DFT results

We ran r²SCAN+rVV10 on an MFM capacitor at V = 0 (film: Pca21 Hf<sub>0.5</sub>Zr<sub>0.5</sub>O<sub>2</sub> (001), both electrodes: Pd (110)) (8 cation planes thick, ordered alloy, fcc Pd strained to fit the film, abrupt single-domain model, polarization counted from cubic fluorite, polarized from bottom to top, with one O moved from the film's outermost layer into the electrode at the bottom interface, one per 79 Å², neutral cell) (remark: not checked against measurements; an electrode reconstructed; the defect may be spread over several sites) and found that its relaxed vacancy–Zr nearest-neighbor distance is 2.25 Å, its relaxed vacancy–Pd nearest-neighbor distance is 1.65 Å, its relaxed vacancy–O nearest-neighbor distance is 2.41 Å, its relaxed vacancy–Hf nearest-neighbor distance is 2.38 Å and its nearest Pd distance from the moved O, relaxed geometry is 1.94 Å.